Simulation summary

additional H atom in a-Ta<sub>50</sub>C<sub>25</sub>N<sub>25</sub>, mean of the supercells, without zero-point correction by PBEsol on rescaled r2SCAN geometries (remark: not checked against measurements; the chain of hops may not join up in DFT; a cell of the glass isn't fully settled; the settled glass's own saddles weren't calculated, which makes the barrier unsure; for H in metallic glasses such barriers are mostly above the measured ones; a learned potential made the glass) => energy barrier to permeation per permeating atom measured from gas-phase H<sub>2</sub> 0.87 eV, diffusion activation energy 1.45 eV
an extra N atom in amorphous Ti35Si22N43, in one cell, at the highest saddle of the easiest endless path, with nearby atoms Si 1.71, Ti 1.92, Ti 2.15 Å away, without zero-point energy by r²SCAN (remark: not checked against measurements; exchange with the host's own atoms wasn't searched, and may be easier; for H in metallic glasses such barriers are mostly above the measured ones; a learned potential made the glass) => energy barrier to permeation per permeating atom measured from gas-phase N<sub>2</sub> 1.23 eV
additional F atom in a-WN, mean of the supercells, without zero-point correction by RPBE on rescaled r2SCAN geometries (remark: not checked against measurements; a cell of the glass isn't fully settled; the settled glass's own saddles weren't calculated, which makes the barrier unsure; for H in metallic glasses such barriers are mostly above the measured ones; a learned potential made the glass) => energy barrier to permeation per permeating atom measured from gas-phase F<sub>2</sub> 0.46 eV
additional C atom in a-Ru<sub>37</sub>Ta<sub>37</sub>N<sub>26</sub>, in one cell, at the highest saddle of the easiest endless path, with nearby atoms Ru 1.86, Ru 1.87, Ta 2.10, Ru 2.18 Å away, without zero-point energy by PBEsol on rescaled r2SCAN geometries (remark: not checked against measurements; an unconverged hop may be higher; for H in metallic glasses such barriers are mostly above the measured ones; a learned potential made the glass) => apparent activation energy of permeation per atom, diamond reference 1.89 eV, diffusion activation energy 2.24 eV
additional B atom in a-Ti<sub>37</sub>Al<sub>27</sub>C<sub>36</sub>, in one cell, at the highest saddle of the easiest endless path, with nearby atoms Al 2.01, Al 2.03, Al 2.20, Al 2.29, Ti 2.29 Å away, without zero-point energy by r²SCAN (remark: not checked against measurements; for H in metallic glasses such barriers are mostly above the measured ones; a learned potential made the glass) => E<sub>perm</sub> per atom vs. α-rhombohedral B 1.70 eV
additional B atom in a-WSi<sub>2</sub>, in one cell, at the highest saddle of the easiest endless path, with nearby atoms Si 2.07, Si 2.10, Si 2.11, Si 2.16, W 2.18 Å away, without zero-point energy by RPBE on rescaled r2SCAN geometries (remark: not checked against measurements; for H in metallic glasses such barriers are mostly above the measured ones; a learned potential made the glass) => E<sub>perm</sub> per atom vs. α-rhombohedral B 1.51 eV
an extra O atom in amorphous Ta39Al14N47, mean over cells, without zero-point energy by r²SCAN (remark: not checked against measurements; a lower path may have been missed; an unconverged hop may be higher; for H in metallic glasses such barriers are mostly above the measured ones; a learned potential made the glass) => E<sub>a</sub>,perm (per atom, vs. triplet O<sub>2</sub> gas) -2.06 eV
additional He atom in a-W<sub>2</sub>N, one amorphous cell, bottleneck saddle of the minimum-barrier percolation path, W 1.85 Å, W 2.04 Å, N 2.27 Å nearby, zero-point energy excluded by RPBE on rescaled r2SCAN geometries (remark: not checked against measurements; for H in metallic glasses such barriers are mostly above the measured ones; a learned potential made the glass) => activation energy for helium permeation per atom, relative to the gas 4.14 eV, diffusion activation energy 2.74 eV
additional N atom in a-Ti<sub>35</sub>Al<sub>15</sub>N<sub>50</sub>, one model cell, saddle point controlling the easiest unbounded migration path, neighbouring Al (1.87 Å) and Ti (1.87, 2.30, 2.36 Å), no ZPE by r²SCAN (remark: not checked against measurements; an unconverged hop may be higher; exchange with the host's own atoms wasn't searched, and may be easier; for H in metallic glasses such barriers are mostly above the measured ones; a learned potential made the glass) => energy barrier to permeation per permeating atom measured from gas-phase N<sub>2</sub> 1.64 eV, diffusion activation energy 3.62 eV